Relaxed structures from a DFT study of Co(CO)3(NO) adsorbed on Si-terminated CoSi2(111) precovered with 8.1 H per nm²

They can include metastable forms and reference structures, such as a clean host or a free molecule. Learned potentials proposed many of the starting structures, and made any amorphous part.

A slab (C3Co37H9NO4Si72), relaxed in rev-vdW-DF2 with the first 54 atoms held:
126
Lattice="11.3475 0 0 -5.6737 9.8272 0 0 0 30" pbc="T T F"
Si 0 2.184 6
Si 3.783 2.184 6
Si 7.565 2.184 6
Si -1.891 5.46 6
Si 1.891 5.46 6
Si 5.674 5.46 6
Si -3.782 8.735 6
Si 0 8.735 6
Si 3.783 8.735 6
Co 1.891 1.092 6.772
Co 5.674 1.092 6.772
Co 9.456 1.092 6.772
Co 0 4.368 6.772
Co 3.783 4.368 6.772
Co 7.565 4.368 6.772
Co -1.891 7.643 6.772
Co 1.891 7.643 6.772
Co 5.674 7.643 6.772
Si 0 0 7.544
Si 3.783 0 7.544
Si 7.565 0 7.544
Si -1.891 3.276 7.544
Si 1.891 3.276 7.544
Si 5.674 3.276 7.544
Si -3.783 6.552 7.544
Si 0 6.552 7.544
Si 3.783 6.552 7.544
Si 1.891 1.092 9.088
Si 5.674 1.092 9.088
Si 9.456 1.092 9.088
Si 0 4.368 9.088
Si 3.783 4.368 9.088
Si 7.565 4.368 9.088
Si -1.891 7.643 9.088
Si 1.891 7.643 9.088
Si 5.674 7.643 9.088
Co 0 0 9.861
Co 3.783 0 9.861
Co 7.565 0 9.861
Co -1.891 3.276 9.861
Co 1.891 3.276 9.861
Co 5.674 3.276 9.861
Co -3.783 6.552 9.861
Co 0 6.552 9.861
Co 3.783 6.552 9.861
Si 0 2.184 10.633
Si 3.783 2.184 10.633
Si 7.565 2.184 10.633
Si -1.891 5.46 10.633
Si 1.891 5.46 10.633
Si 5.674 5.46 10.633
Si -3.782 8.735 10.633
Si 0 8.735 10.633
Si 3.783 8.735 10.633
Si 3.763 0.006 12.164
Si 7.558 0.005 12.165
Si 11.334 0.008 12.166
Si 1.872 3.283 12.169
Si 5.66 3.288 12.159
Si 9.446 3.281 12.167
Si -0.013 6.558 12.173
Si 3.773 6.564 12.161
Si 7.55 6.562 12.169
Co 3.763 2.193 12.95
Co -0.014 2.187 12.983
Co 7.554 2.189 12.952
Co -1.906 5.467 12.968
Co 1.879 5.466 12.963
Co 5.663 5.474 12.963
Co -3.802 8.742 12.978
Co -0.012 8.742 12.96
Co 3.774 8.743 12.974
Si 1.875 1.097 13.723
Si 5.654 1.103 13.694
Si 9.441 1.099 13.723
Si -0.017 4.376 13.714
Si 3.771 4.377 13.703
Si 7.55 4.373 13.71
Si -1.91 7.65 13.713
Si 1.881 7.651 13.71
Si 5.656 7.654 13.729
Si 3.744 2.214 15.195
Si 7.539 2.179 15.198
Si -1.93 5.471 15.243
Si 1.865 5.46 15.226
Si 5.676 5.49 15.211
Si -3.821 8.748 15.246
Si -0.017 8.741 15.213
Si 3.772 8.756 15.237
Si -0.025 2.186 15.26
Co 5.637 1.109 16.104
Co -0.009 4.399 16.121
Co 3.776 4.4 16.114
Co 7.541 4.364 16.128
Co -1.916 7.655 16.12
Co 1.871 7.674 16.124
Co 1.875 1.117 16.156
Co 9.43 1.118 16.162
Co 5.659 7.67 16.196
Si 3.782 0.013 16.602
Si 7.514 0.014 16.597
Si -1.902 3.3 16.64
Si 1.876 3.312 16.615
Si 5.647 3.283 16.587
Si -0.016 6.577 16.612
Si 3.749 6.554 16.614
Si 7.56 6.555 16.636
Si -0.015 0.04 16.666
H 5.61 1.821 17.522
H 4.429 4.046 17.529
H 6.88 3.957 17.541
H 2.505 7.309 17.542
H -1.908 8.409 17.541
H 2.561 0.693 17.561
H 8.71 0.731 17.567
H -0.645 4.031 17.551
H 4.935 7.255 17.588
O -2.59 5.504 19.6
O 0.436 9.397 19.748
O 2.322 5.157 19.778
N -1.579 5.96 19.942
C 1.36 5.731 20.035
C 0.219 8.299 20.015
Co -0.15 6.602 20.475
C -0.006 6.689 22.262
O 0.063 6.736 23.407

A slab (C3Co37H9NO4Si72), relaxed in rev-vdW-DF2 with the first 54 atoms held:
126
Lattice="11.3475 0 0 -5.6737 9.8272 0 0 0 30" pbc="T T F"
Si 0 2.184 6
Si 3.783 2.184 6
Si 7.565 2.184 6
Si -1.891 5.46 6
Si 1.891 5.46 6
Si 5.674 5.46 6
Si -3.782 8.735 6
Si 0 8.735 6
Si 3.783 8.735 6
Co 1.891 1.092 6.772
Co 5.674 1.092 6.772
Co 9.456 1.092 6.772
Co 0 4.368 6.772
Co 3.783 4.368 6.772
Co 7.565 4.368 6.772
Co -1.891 7.643 6.772
Co 1.891 7.643 6.772
Co 5.674 7.643 6.772
Si 0 0 7.544
Si 3.783 0 7.544
Si 7.565 0 7.544
Si -1.891 3.276 7.544
Si 1.891 3.276 7.544
Si 5.674 3.276 7.544
Si -3.783 6.552 7.544
Si 0 6.552 7.544
Si 3.783 6.552 7.544
Si 1.891 1.092 9.088
Si 5.674 1.092 9.088
Si 9.456 1.092 9.088
Si 0 4.368 9.088
Si 3.783 4.368 9.088
Si 7.565 4.368 9.088
Si -1.891 7.643 9.088
Si 1.891 7.643 9.088
Si 5.674 7.643 9.088
Co 0 0 9.861
Co 3.783 0 9.861
Co 7.565 0 9.861
Co -1.891 3.276 9.861
Co 1.891 3.276 9.861
Co 5.674 3.276 9.861
Co -3.783 6.552 9.861
Co 0 6.552 9.861
Co 3.783 6.552 9.861
Si 0 2.184 10.633
Si 3.783 2.184 10.633
Si 7.565 2.184 10.633
Si -1.891 5.46 10.633
Si 1.891 5.46 10.633
Si 5.674 5.46 10.633
Si -3.782 8.735 10.633
Si 0 8.735 10.633
Si 3.783 8.735 10.633
Si 3.771 0.007 12.174
Si 7.562 0.006 12.182
Si 11.343 0.004 12.179
Si 1.892 3.28 12.176
Si 5.657 3.285 12.159
Si 9.449 3.278 12.18
Si 3.778 6.547 12.174
Si -0.009 6.557 12.173
Si 7.553 6.557 12.166
Co 7.55 2.192 12.948
Co -1.913 5.462 12.946
Co 0.004 2.193 12.959
Co 3.774 2.187 12.962
Co 1.891 5.458 12.956
Co 5.672 5.468 12.957
Co -3.788 8.731 12.956
Co -0.005 8.749 12.955
Co 3.778 8.73 12.957
Si 1.88 1.094 13.715
Si 5.657 1.106 13.726
Si 9.455 1.101 13.699
Si -0.008 4.376 13.704
Si 3.777 4.37 13.713
Si 7.549 4.37 13.719
Si -1.897 7.648 13.714
Si 1.883 7.639 13.716
Si 5.665 7.651 13.723
Si 3.718 2.2 15.232
Si 7.545 2.193 15.212
Si -1.929 5.445 15.201
Si 1.899 5.419 15.236
Si 5.662 5.494 15.215
Si -3.793 8.735 15.228
Si 3.752 8.741 15.241
Si 0.001 8.776 15.211
Si 0.019 2.23 15.269
Co 9.423 1.116 16.023
Co 1.858 1.075 16.082
Co 5.637 1.108 16.145
Co -0.042 4.419 16.056
Co 3.793 4.384 16.09
Co 1.853 7.644 16.1
Co -1.906 7.654 16.105
Co 5.645 7.666 16.146
Co 7.538 4.394 16.151
Si 3.747 0.002 16.605
Si 7.58 0.025 16.641
Si 11.267 0.05 16.64
Si 5.652 3.29 16.61
Si 9.446 3.258 16.616
Si -3.79 6.578 16.614
Si -0.029 6.559 16.588
Si 3.748 6.575 16.604
Si 1.836 3.286 16.811
H 2.49 0.733 17.525
H 4.394 3.999 17.53
H -0.043 5.107 17.506
H -1.265 7.274 17.525
H 1.204 7.278 17.526
H 5.625 1.864 17.559
H 6.87 4.018 17.559
H 6.327 7.319 17.563
H 1.853 3.289 18.317
O 3.291 8.263 19.718
O -0.645 2.767 19.793
O -3.424 8.843 19.79
C 4.137 8.915 20.144
C -0.479 1.7 20.185
C -4.413 9.272 20.189
Co 11.094 0.075 20.924
N 11.068 0.065 22.575
O 11.046 0.06 23.736

A slab (Co36H9Si72), relaxed in rev-vdW-DF2 with the first 54 atoms held:
117
Lattice="11.3475 0 0 -5.6737 9.8272 0 0 0 30" pbc="T T F"
Si 0 2.184 6
Si 3.783 2.184 6
Si 7.565 2.184 6
Si -1.891 5.46 6
Si 1.891 5.46 6
Si 5.674 5.46 6
Si -3.782 8.735 6
Si 0 8.735 6
Si 3.783 8.735 6
Co 1.891 1.092 6.772
Co 5.674 1.092 6.772
Co 9.456 1.092 6.772
Co 0 4.368 6.772
Co 3.783 4.368 6.772
Co 7.565 4.368 6.772
Co -1.891 7.643 6.772
Co 1.891 7.643 6.772
Co 5.674 7.643 6.772
Si 0 0 7.544
Si 3.783 0 7.544
Si 7.565 0 7.544
Si -1.891 3.276 7.544
Si 1.891 3.276 7.544
Si 5.674 3.276 7.544
Si -3.783 6.552 7.544
Si 0 6.552 7.544
Si 3.783 6.552 7.544
Si 1.891 1.092 9.088
Si 5.674 1.092 9.088
Si 9.456 1.092 9.088
Si 0 4.368 9.088
Si 3.783 4.368 9.088
Si 7.565 4.368 9.088
Si -1.891 7.643 9.088
Si 1.891 7.643 9.088
Si 5.674 7.643 9.088
Co 0 0 9.861
Co 3.783 0 9.861
Co 7.565 0 9.861
Co -1.891 3.276 9.861
Co 1.891 3.276 9.861
Co 5.674 3.276 9.861
Co -3.783 6.552 9.861
Co 0 6.552 9.861
Co 3.783 6.552 9.861
Si 0 2.184 10.633
Si 3.783 2.184 10.633
Si 7.565 2.184 10.633
Si -1.891 5.46 10.633
Si 1.891 5.46 10.633
Si 5.674 5.46 10.633
Si -3.782 8.735 10.633
Si 0 8.735 10.633
Si 3.783 8.735 10.633
Si 3.776 0.006 12.176
Si 7.562 0.011 12.17
Si 11.338 0.009 12.176
Si 1.885 3.279 12.18
Si 5.667 3.279 12.181
Si 9.448 3.273 12.16
Si -0.011 6.554 12.169
Si 3.774 6.556 12.171
Si 7.558 6.554 12.178
Co -1.892 5.458 12.941
Co 0.005 8.733 12.935
Co -0.004 2.185 12.966
Co 3.777 2.19 12.974
Co 7.559 2.188 12.959
Co 1.87 5.462 12.952
Co 5.671 5.461 12.963
Co -3.799 8.744 12.955
Co 3.779 8.748 12.958
Si 1.89 1.1 13.733
Si 5.665 1.092 13.704
Si 9.44 1.105 13.727
Si -0.016 4.369 13.721
Si 3.772 4.376 13.712
Si 7.56 4.37 13.71
Si 1.888 7.648 13.709
Si 5.664 7.641 13.721
Si -1.9 7.652 13.686
Si -0.011 2.184 15.229
Si 7.5 2.199 15.23
Si 5.69 5.425 15.247
Si -1.907 5.495 15.202
Si 1.826 5.469 15.215
Si -3.821 8.743 15.23
Si 0.016 8.719 15.201
Si 3.778 8.772 15.213
Si 3.801 2.22 15.278
Co -1.909 7.669 16.021
Co 1.851 1.118 16.145
Co 5.636 1.07 16.056
Co 9.417 1.108 16.147
Co -0.033 4.383 16.147
Co 3.73 4.416 16.063
Co 7.574 4.381 16.081
Co 1.889 7.656 16.111
Co 5.644 7.651 16.123
Si 7.522 0.005 16.606
Si 11.321 0.01 16.632
Si 1.872 3.3 16.604
Si 9.425 3.295 16.614
Si -3.768 6.586 16.617
Si -0.05 6.603 16.632
Si 3.76 6.559 16.594
Si -1.91 9.804 16.622
Si 5.624 3.283 16.798
H 2.52 0.723 17.548
H 6.239 0.71 17.513
H 8.177 4.012 17.529
H 3.742 5.109 17.509
H 2.531 7.271 17.533
H 4.996 7.251 17.54
H 9.404 1.863 17.556
H -0.7 3.997 17.559
H 5.622 3.276 18.303
